Simulation summary

Within ωB97X-D3(BJ), gaseous MoO2Cl(OiPr)⁻ (doublet, anion of: chloro(isopropoxo)dioxomolybdenum) is found to have a shortest Mo-O distance (center to ligand) of 1.709 Å, a longest Mo-O distance (center to ligand) of 1.946 Å, a Mo-Cl distance of 2.378 Å, a smallest Cl-Mo-O angle of 92 degrees, a largest Cl-Mo-O angle of 113 degrees and a smallest O-Mo-O angle of 109 degrees. the reaction MoH2Cp2* → MoHCp2* + H* on Mo(110) precovered with 11.4 H per nm² (1.75 nm² of surface per periodic cell) was studied in optB88-vdW//rev-vdW-DF2 (remark: the same calculation in rev-vdW-DF2 missed its lab check on clean surfaces' barriers; an adsorbed state may be short-lived), where its activation barrier from the adsorbed reactant equals 0.41 eV. Within HSE06 (relaxed in HSE06), V_O defect in amorphous InGaZnO4 with a low density of 5.24 g/cm³ (168-atom supercell, sample 1, E_F at the CBM, referenced to ½O2) (remark: a learned potential made the glass; not checked against measurements) is found to have a formation energy at the most stable site (charge +2) of 2.82 eV and a formation energy at the most stable site (charge 0) of 2.39 eV. Within r2SCAN+rVV10//rev-vdW-DF2, Si(CH3)3(N(C(CH3)(NCH3))(CH3)) on Ru(0001) (remark: the same calculation in rev-vdW-DF2 missed its lab check on binding energies) is found to have a harmonic free energy of adsorption at 10 Pa (200 °C) of -0.77 eV, a harmonic free energy of adsorption at 10 Pa (300 °C) of -0.41 eV and a harmonic free energy of adsorption at 10 Pa (400 °C) of -0.05 eV. the gas-phase dissociative electron attachment e⁻ + Al(iBu) → Al + iBu⁻ was studied in B2GP-PLYP-D3(BJ)//ωB97X-D3(BJ) (remark: not checked against measurements), where its thermochemical threshold energy at 0 K equals 2.77 eV. Within RPBE-D3//r2SCAN+rVV10, (benzene)(1,3-cyclohexadiene)ruthenium adsorbed on β-Si3N4(0001) with 6.0 NH2 and 6.0 NH per nm² (non-dissociative adsorption, θ = 0.67 nm⁻²) (remark: not checked against measurements) is found to have an adsorption energy (negative if bound) of -0.68 eV. gaseous PHMe (name: hydrido(methyl)phosphorus) was studied in ωB97M-V//ωB97X-D3(BJ), where its P 3p share of the extra electron's orbital in the relaxed anion equals 94 % and its root-mean-square radius of the extra electron's orbital in the relaxed anion equals 1.8 Å. An O atom (bonded to 2 In and 1 Ga at 1.85 to 2.17 Å) in amorphous phase of In-Ga-Zn-O with 4:1:1 cation stoichiometry (quenched, defect-free, sample ID 2) was studied in HSE06 on r2SCAN geometries (remark: such values missed their lab check; a learned potential made the glass), where its quadrupole coupling C_Q of ¹⁷O equals 4.68 MHz. Within ωB97X-D3(BJ), gaseous ScCl3(NH3)⁺ (doublet, cation of: amminetrichloroscandium) is found to have a highest Hirshfeld spin population on one Cl atom of 0.50 and a Hirshfeld spin population on the ammine ligand of 0.00. Within r2SCAN with a full core hole, an O atom (neighbours Ga at 1.84 Å (which has 4 O), Ga at 1.89 Å (6 O), Ga at 1.90 Å (5 O)) in amorphous Ga2O3 (defect-free, melt-quenched sample 4, broadened by 1 eV, energy scale aligned to the experimental peak of ZnO) (remark: not checked against measurements; a learned potential made the glass) is found to have a peak cross-section of the O K-edge absorption (1st of 4 peaks) of 1.19 Mb, a peak cross-section of the O K-edge absorption (2nd of 4 peaks) of 0.83 Mb, a peak cross-section of the O K-edge absorption (3rd of 4 peaks) of 0.72 Mb and a peak cross-section of the O K-edge absorption (4th of 4 peaks) of 0.63 Mb. Within r2SCAN+rVV10, a surface O atom (bonded to Si; accepting an H bond from N, accepting 2 H bonds from O; 0.3 Å below the adsorbate-free surface's top heavy atom) beside reacted N,N'-dimethyl-2,4-pentanediimine (enamine) (turned into C7H15N2 (with H from the slab, with no bond to the surface)) on silanol-terminated SiO2 (α-cristobalite, (101) face) with 4.9 single ≡Si–OH sites per nm² (adsorbate coverage of 0.61 per nm²) (remark: other products may be lower) is found to have a bond length O-Si of 1.58 Å, a shortest hydrogen-bond length from H to its acceptor (accepted from O) of 2.06 Å and a hydrogen-bond length from H to its acceptor (accepted from N) of 1.66 Å. the gas-phase dissociative ionization e⁻ + FeI2(CO)3 → FeI2(CO)2 + CO⁺ + 2 e⁻ was studied in r2SCAN-D4//ωB97X-D3(BJ) (remark: not checked against measurements; a ground state's spin is unsure), where its thermochemical threshold energy at 0 K equals 14.70 eV. The reaction O-H* + Ru(tmm)(CO)3 → O-Ru(CO)3(tmm·H)* (Ru(tmm)(CO)3 = tricarbonyl(trimethylenemethane)ruthenium) at a full inhibitor layer of 3-hexyne (bound by hexyne + H* → C6H11*; 2.7 per nm²), less one molecule per cell, on a-MoO3 with 4.1 OH/nm² (Mo native oxide model) (cell footprint 1.46 nm²) was studied in HSE06-D3(BJ)//r2SCAN+rVV10 (remark: not checked against measurements; a surface atom is drawn up, over an unknown barrier; one patch of a glass that a learned potential made), where its reaction energy (from the separated reactants to the adsorbed products) equals -0.43 eV. wurtzite AlN with Gd on 16.7% of the cation sites (stress-free, one quasi-random Al40Gd8N48 cell) was studied in r2SCAN+rVV10, where its effective coordination number of Al equals 4.0, its mean bond length of Al equals 1.909 Å, its effective coordination number of Gd equals 4.0, its mean bond length of Gd equals 2.238 Å, its effective coordination number of N equals 3.6 and its mean bond length of N equals 1.924 Å. Tetrakis(dimethylamido)molybdenum adsorbed on bare Cu(111) surface (cell footprint 0.88 nm²) was studied in rev-vdW-DF2//r2SCAN+rVV10 (remark: this method missed its lab check on desorption; crowded by its periodic images), where its molecular adsorption energy (negative if bound) equals -1.20 eV. Within HSE06 + Boltzmann transport with a constant mean free path, gamma-ZrH [P42/mmc] (r2SCAN structure) (remark: not checked against measurements) is found to have a transverse orbital magnetoresistance Δρ/ρ (averaged over three axes, with field times mean free path at 100 T nm) of 1.4 %, a transverse orbital magnetoresistance Δρ/ρ (averaged over three axes, with field times mean free path at 1000 T nm) of 43 %, a longitudinal orbital magnetoresistance Δρ/ρ (averaged over three axes, with field times mean free path at 100 T nm) of 0.27 % and a longitudinal orbital magnetoresistance Δρ/ρ (averaged over three axes, with field times mean free path at 1000 T nm) of 7.0 %. the bcc Mo(110) / I4/mmm Al4Ca(100) junction (bottom layer named first, 21:3 surface-cell coincidence, residual strain ≤ 0.8%, close-packed rows at 9° to those of the preceding crystal) was studied in RPBE (remark: the same calculation in r2SCAN missed its lab check; an idealized interface), where its work of adhesion (between the lower Mo and the upper Al4Ca) equals 2.60 J/m². Within transition-state theory on rev-vdW-DF2//r2SCAN+rVV10, bis(ethylcyclopentadienyl)ruthenium adsorbed on a full inhibitor layer of trimethoxy(propyl)silane (bound by Si(nPr)(OMe)3 + H* → SiC5H13O2* + CH4O; 2.0 per nm²), less one molecule per cell, on amorphous WO3, OH coverage 4.1 nm⁻² (native WOx model) (10 Pa gas pressure, 1.46 nm² cell) (remark: not checked against measurements; one patch of a glass that a learned potential made; with estimated vibrations) is found to have a log10 of the equilibrium fractional coverage by the intact molecule, ignoring reactions (250 °C) of -5.6. Within LAK on r2SCAN geometries, an In atom (bonded to 6 O at 2.09 to 2.28 Å) in a-In-Ga-O (cation ratio In:Ga = 3:1) (quenched, defect-free, sample ID 1) (remark: such values missed their lab check, which had only other elements; a learned potential made the glass; the sign means little, as η is near 1) is found to have a quadrupole coupling C_Q of ¹¹⁵In of -134 MHz. Mn at a substitutional site (Mn_Si) in Si (minimum-energy configuration at every charge state) was studied in hybrid DFT (HSE06), where its relaxation volume (charge -1, Fermi level at the valence band top) equals 5.9 Å³, its relaxation volume (charge -1, Fermi level at the conduction band bottom) equals 8.7 Å³, its slope of the formation energy with tensile biaxial strain in the (001) plane (charge -1, Fermi level at the valence band top, minimum over orientations) equals -126 meV/%, its slope of the formation energy with tensile biaxial strain in the (001) plane (charge -1, Fermi level at the valence band top, maximum over orientations) equals -5 meV/%, its slope of the formation energy with tensile strain under uniaxial stress along [110] (charge -1, Fermi level at the valence band top, minimum over orientations) equals -59 meV/% and its slope of the formation energy with tensile strain under uniaxial stress along [110] (charge -1, Fermi level at the valence band top, maximum over orientations) equals -2 meV/%. the aqueous cleavage of the Si-N bond of Si(NHSiH3)3-NH2 (a cluster model of silicon nitride) by HF (3 further explicit waters, etchant at 1 mol/L, associative path) was studied in LC-ωPBE-D3(BJ)/SMD//B3LYP-D4 (remark: this method missed its lab check; the change with temperature is unreliable; ωB97M-V's Si-N barriers are far below those from measured etch rates), where its log10 of the Eyring rate per bond in s⁻¹ (80 °C, 1 mol/L of etchant) equals 8.4. One H2 molecule in borophosphosilicate glass (Si28B6P4O75, B:P:Si = 3:2:14) (lowest-energy interstitial site of one cell, centre 3.09 Å from the nearest pristine host atom, shortest contact with the host H···O 2.74 Å, static configuration) was studied in r2SCAN+rVV10 (remark: the glass is a bond-switching model), where its Bader charge of the molecule equals 0.00 e, its bond length in the molecule equals 0.747 Å, its largest displacement of an atom of the glass equals 0.03 Å and its strain energy of the glass equals 0.00 eV. Within PBE0-D3(BJ) on r2SCAN+rVV10 geometries, the reaction Si-O + HF → Si-F + H-O of one molecule with one Si-O bond in Si27C18O45H54 model of porous organosilicate glass (SiCOH) with two methyls for every three silicon atoms (local geometry of one 1.63 Å bond selected for low product-state energy: target Si linked to 3 O and 1 C, outgoing O to 2 Si with a bridging angle of 138°) (remark: not checked against measurements; the glass is a bond-switching model) is found to have an energy of the molecule beside the bond before it reacts (relative to the free gas and the empty glass) of -0.33 eV. The N-C pair (N_O–C_O) in alpha-Al2O3 [R-3c] (q = +2, S = 1/2, approximately C1 symmetry) was studied in PBEsol on HSE06 geometries, where its net spin on all the Al atoms equals 0.15 electrons, its net spin on all the C atoms equals 0.50 electrons, its net spin on all the N atoms equals 0.14 electrons and its net spin on all the O atoms equals 0.20 electrons.